When ordered InTe0.5Se0.5 (space group R3m, #160) is calculated with PBE+D3(BJ), the lattice constant a is 4.171 Å, the lattice constant c is 25.30 Å, the density is 5.701 g/cm³ and the mean distance to the nearest neighbour is 2.747 Å. When ordered Sc0.25In0.25Al0.5N (space group P3m1, #156) is calculated with PBEsol, the energy of formation is -1.07 eV/atom. When ordered In0.5Ga0.25Al0.25N (space group Cm, #8) (+0.75% uniaxial strain along [100]) is calculated with GFN1-xTB (tight binding), the volume is 14.9 Å³/atom. We ran optB88-vdW on PbSnCl6 (space group Pmma) and found that its energy of formation is -1.01 eV/atom.